Simulation summary

compound	symmetry	functional	net magnetic moment μ [μB/atom]
InSbTe2	R-3m, no. 166	DFT (r2SCAN)	0.0
Zn2In(BO3)Br2	R32, no. 155	DFT (r2SCAN)	0.0
strontium metavanadate	Pnma, no. 62	r2SCAN+rVV10	0.0
Ga2ICl7	C2, no. 5	r2SCAN+rVV10	0.0
Li12(PO2S2)(PO4)3	Cm, no. 8	r2SCAN+rVV10	0.0
Cd3Sb2Se6	I-43m	r2SCAN+rVV10	0.0
indium monochloride	Cmcm, no. 63	r2SCAN+rVV10	0.0
LuPd2Zn3	P6/mmm, no. 191	DFT-PBE	0.0
sodium metaantimonite	Cc, no. 9	DFT (r2SCAN)	0.0
CuTeSe	P3m1	DFT (r2SCAN)	0.0
SrBrCl	P4/nmm	DFT-PBEsol	0.0
Rb3InO3	P63/m, no. 176	r2SCAN+rVV10	0.0
ZrOs2	I4/mmm, no. 139	DFT-PBE	0.0
Pt2Al	Pnma, no. 62	r2SCAN+rVV10	0.0
PdPtTe3	R-3m, no. 166	vdW-DF-cx	0.0
Ra2IF3	P-3m1, no. 164	DFT (r2SCAN)	0.0